When NaHSe (C2) is calculated with DFT (PBEsol), the atomic volume is 24.7 Å³/atom.